First-principles data

Crystal; Space group; Case; Method; Remark; Calculated Eg (direct) [eV]; observed
rhombohedral Li2SbNbO6; R-3; -; HSE06@PBE; -; 5.230; -
In4TeSeS2; -; ultrathin sheet; HSE06@PBE; -; 2.033; -
zinc blende Si0.5Ge0.5; F-43m; (001)-plane biaxial strain: -1.5%; DFT-PBEsol; -; 1.693; -
monoclinic HfPtS4; P2/m; (100)-plane biaxial strain: -1%; PBE+D3(BJ); -; 0.872; -
rhombohedral Pb2HfTiO6; R3m; -; DFT-HSE06; -; 4.283; -
CdBr2; -; sheet; PBE0@PBE; -; 5.089; -
cubic SnF2; Fm-3m; -; TASK; -; 4.715; -
orthorhombic GaAl2As3; Imm2; at 1.5 gigapascals; HSE06@PBE; -; 2.361; -
monoclinic GaAlAsP; Pm; -4.5% strain applied along the [010] axis; HSE06@PBE; -; 1.709; -
rhombohedral Ge2C3; R-3m; -; HSEsol; -; 1.221; -
monoclinic ordered ZnSe0.25Te0.75; Pm; -; HSE06@PBE; -; 1.717; -
trigonal Cs3BiSbBr9; P3m1; -; DFT-PBE; -; 2.325; -
tetragonal WO3; P4/nmm; (001) biaxial strain, ε∥ = -3%, ε⊥ = 0; HSE06@PBE; -; 2.248; unstrained WO3 (P21/c): smallest direct gap 3.5 eV (direct optical gap, photoelectrochemical)
monoclinic BaCaTi2O6; Pm; -; DFT-HSE06; -; 3.752; -
trigonal ordered MoS0.75Se1.25; P3m1; P3m1 ordering, 25% unlike pairs; GFN1-xTB (tight binding); doubtful: it relaxed to a cell whose proportions differ from the given one's by over 8%; 0.175; -
rhombohedral LaAlO3; R-3c; (0001)-plane biaxial strain: +1.6%; DFT-PBE; -; 4.056; unstrained LaAlO3 (perovskite, R-3c): band gap 5.6 eV